## Zr4RhIn intermetallic in No. 123
MACE-MPA-0 (machine-learned potential) results
shear modulus (Hill average): 42.95 GPa
Young's modulus (Hill average): 115.6 GPa
elastic constant C11: 203.2 GPa
elastic constant C12: 85.52 GPa
elastic constant C13: 110.3 GPa
elastic constant C33: 129.6 GPa

## SnSi3O8 in P2/m
PBEsol results
shear modulus (Hill average): 161.0 GPa
Young's modulus (Hill average): 401.4 GPa
Poisson's ratio (Hill average): 0.247
longitudinal speed of sound in a polycrystal: 9.632 km/s
transverse speed of sound in a polycrystal: 5.586 km/s

## AsFrNa2Te4 in No. 121
PET-MAD-S 1.6 (machine-learned potential) results
shear modulus (Hill average): 4.90 GPa
Young's modulus (Hill average): 13.40 GPa
elastic constant C11: 31.76 GPa
elastic constant C12: 16.19 GPa
elastic constant C13: 11.17 GPa
elastic constant C33: 18.92 GPa

## AsS2Sc3 in No. 164
PET-OMat-S (machine-learned potential) results
shear modulus (Hill average): 53.07 GPa
Young's modulus (Hill average): 133.9 GPa
elastic constant C11: 160.8 GPa
elastic constant C12: 51.88 GPa
elastic constant C13: 68.82 GPa
elastic constant C33: 142.8 GPa

## ScReNi4 intermetallic in No. 216
MACE-MPA-0 (machine-learned potential) results
shear modulus (Hill average): 56.90 GPa
Young's modulus (Hill average): 155.3 GPa
elastic constant C11: 265.5 GPa
elastic constant C12: 153.8 GPa
elastic constant C44: 57.61 GPa
Poisson's ratio (Hill average): 0.364

## gold mercury indium telluride (AuHg2InTe4) in No. 121
r2SCAN results
shear modulus (Hill average): 15.07 GPa
Young's modulus (Hill average): 40.60 GPa
elastic constant C11: 55.77 GPa
elastic constant C12: 38.34 GPa
elastic constant C13: 38.38 GPa
elastic constant C33: 55.38 GPa

## Na2SSb2SeTe2 in No. 1
PET-OMAD-S (machine-learned potential) results
shear modulus (Hill average): 11.39 GPa
Young's modulus (Hill average): 28.97 GPa
Poisson's ratio (Hill average): 0.272
longitudinal speed of sound in a polycrystal: 2.778 km/s
transverse speed of sound in a polycrystal: 1.554 km/s
elastic Debye temperature: 167.9 K

## KAgPtF6 in P312
PBEsol results
shear modulus (Hill average): 8.13 GPa
Young's modulus (Hill average): 21.79 GPa
elastic constant C11: 49.57 GPa
elastic constant C12: 34.84 GPa
elastic constant C13: 15.19 GPa

## Al2CFHf4 in No. 164
PET-MAD-S 1.6 (machine-learned potential) results
shear modulus (Hill average): 67.61 GPa
Young's modulus (Hill average): 169.4 GPa
elastic constant C11: 219.5 GPa
elastic constant C12: 60.38 GPa
elastic constant C13: 81.38 GPa
elastic constant C33: 152.7 GPa

## rubidium indium scandium sulfide (Rb2InScS4) in No. 164
PET-MAD-S 1.6 (machine-learned potential) results
shear modulus (Hill average): 27.10 GPa
Young's modulus (Hill average): 68.79 GPa
elastic constant C11: 87.57 GPa
elastic constant C12: 36.50 GPa
elastic constant C13: 25.74 GPa
elastic constant C33: 95.94 GPa

## magnesium zinc tin oxide (Mg3ZnSn2O8) in No. 166
PET-OMAD-S (machine-learned potential) results
shear modulus (Hill average): 79.22 GPa
Young's modulus (Hill average): 202.9 GPa
elastic constant C11: 272.2 GPa
elastic constant C12: 99.82 GPa
elastic constant C13: 92.85 GPa
elastic constant C33: 272.1 GPa

## Rh2SnPb3 intermetallic in No. 224
MACE-MPA-0 (machine-learned potential) results
shear modulus (Hill average): 22.22 GPa
Young's modulus (Hill average): 59.86 GPa
highest zone-centre vibration of the computed cell: 129.8 cm⁻¹
energy of mixing from RhSn2 and RhPb2 in the Fm-3m structure: 22.80 meV/atom
Poisson's ratio (Hill average): 0.347
longitudinal speed of sound in a polycrystal: 2.968 km/s